formula & case & functional & ⁶⁹Ga quadrupolar coupling constant C$_{Q}$ [MHz] & electric field gradient asymmetry parameter & Voronoi spin population of the atom [electrons] & s-projected spin magnetization within the atom's PAW sphere [electrons] & atomic p spin population ρ$_{p}$ (PAW sphere) [electrons] & atomic d spin population ρ$_{d}$ (PAW sphere) [electrons] \\
\hline
gallium nitride & manganese–tin defect pair (Mn$_{Ga}$–Sn$_{Ga}$), charge +1, spin 2, about C1 symmetry, nucleus: Ga with 4 N at 1.94 to 1.95 Å, 3.12 Å from the atom with the most spin, mean of 2 alike & DFT-HSE06 & 3.72 & 0.63 & 0.011 & 0.003 & 0.005 & 0.003 \\